{"compound": "Sc4Nb2Sn3C3", "space_group": "C2/c", "method": "DFT (r2SCAN)", "Drude plasma frequency [eV]": 3.34, "root mean square (RMS) electron velocity on the Fermi surface [×10⁵ m/s]": 4.53, "resistivity–mean free path product (ρλ) [×10⁻¹⁶ Ω m²]": 21.9, "smallest intraband plasma frequency [eV]": 2.03, "highest plasma frequency ω_p in any direction [eV]": 3.84, "ρ_0λ along the best axis [×10⁻¹⁶ Ω m²]": 17.3}
{"compound": "monoclinic MnNbVSe4", "space_group": "Cm", "method": "DFT (r2SCAN)", "bulk/shear modulus ratio": 1.63, "speed of longitudinal sound waves [km s⁻¹]": 4.29, "transverse sound velocity [km s⁻¹]": 2.50, "average speed of sound [km s⁻¹]": 2.77, "θ_D [K]": 302, "minimum lattice thermal conductivity [W m-1 K-1]": 0.69}
{"compound": "monoclinic Sr3Ac2UN6", "space_group": "C2/m", "method": "r²SCAN shifted to the HSE06 gap", "long-wavelength index of refraction": 2.55, "optical permittivity ε_opt": 6.51, "refractive index n (λ = 589 nm)": 2.85, "optical anisotropy Δn in the long-wavelength limit": 0.097, "birefringence Δn at 589 nm": 0.160, "direct optical absorption onset E_onset at 1 μm⁻¹ [eV]": 2.31}
{"compound": "trigonal NiAgSn2", "space_group": "P-3m1", "method": "DFT (r2SCAN)", "Sn 5p electron count per atom (filled states)": 2.8, "band center ε_5p − E_F of occupied Sn states [eV]": -3.10}
{"compound": "tetragonal Zr2NbIr9", "space_group": "P4/mmm", "method": "DFT (r2SCAN)", "Drude plasma frequency [eV]": 5.50, "root mean square (RMS) electron velocity on the Fermi surface [×10⁵ m/s]": 5.93, "resistivity–mean free path product (ρλ) [×10⁻¹⁶ Ω m²]": 10.4, "smallest intraband plasma frequency [eV]": 5.24, "highest plasma frequency ω_p in any direction [eV]": 5.62, "ρ_0λ along the best axis [×10⁻¹⁶ Ω m²]": 9.85}
{"compound": "tetragonal Sr4BiAs2", "space_group": "I-42d", "method": "r²SCAN+rVV10", "DOS at E_F with SOC [per eV per atom]": 0.60}
{"compound": "triclinic C18H24N2O4", "space_group": "P-1", "method": "r²SCAN+rVV10", "energy separation between the two highest valence bands [eV]": 0.01}
{"compound": "orthorhombic Sr2Pd5Pt5", "space_group": "Pmmm", "method": "DFT (r2SCAN)", "minimum Pt–Pt interatomic distance [Å]": 2.68, "shortest Pd–Pt bond length [Å]": 2.69, "minimum Pd–Pd interatomic distance [Å]": 2.71, "shortest Sr–Pd bond length [Å]": 3.11}
{"compound": "monoclinic NaCrP2S7", "space_group": "C2", "method": "DFT (r2SCAN)", "calculated energy band gap [eV]": 2.1}
{"compound": "trigonal RbNiScCl6", "space_group": "P312", "method": "r²SCAN+U+rVV10", "V/N [Å³ per atom]": 28}
{"compound": "monoclinic TlNiCo3O8", "space_group": "C2/m", "method": "r²SCAN+U", "hull distance [meV per atom]": 87, "D_calc [g/cm³]": 6.24, "heat of formation with spin-orbit effects included [eV atom⁻¹]": -0.969}
{"compound": "monoclinic K3Eu(PO4)2", "space_group": "P2_1/m", "method": "hybrid DFT (HSE06)", "calculated min. direct gap [eV]": 2.84}